[DFT (r2SCAN)] Pd8Cu2Sb (C2/m, monoclinic): worst-axis ρ0λ = 18.6 ×10⁻¹⁶ Ω m²
[DFT (r2SCAN)] ScTi3Ir4 (P4/mmm): worst-axis ρ0λ = 16.3 ×10⁻¹⁶ Ω m²
[DFT (r2SCAN)] Pt7AuBi2Sb2 (I4/mmm, tetragonal): worst-axis ρ0λ = 40.8 ×10⁻¹⁶ Ω m²
[DFT (r2SCAN)] La2Au3Ga2 (Cmcm, orthorhombic): worst-axis ρ0λ = 28.0 ×10⁻¹⁶ Ω m²
[r²SCAN+rVV10] La8GeBi3Te4 (R-3m, rhombohedral): worst-axis ρ0λ = 26.7 ×10⁻¹⁶ Ω m²
[DFT (r2SCAN)] FePd7Cu4 (P-3m1, trigonal): worst-axis ρ0λ = 28.6 ×10⁻¹⁶ Ω m²
[DFT (r2SCAN)] Rh5IrPt6 (Immm, orthorhombic): worst-axis ρ0λ = 4.54 ×10⁻¹⁶ Ω m²
[r²SCAN+rVV10] RuIrTe6 (P-1, triclinic): worst-axis ρ0λ = 37.3 ×10⁻¹⁶ Ω m²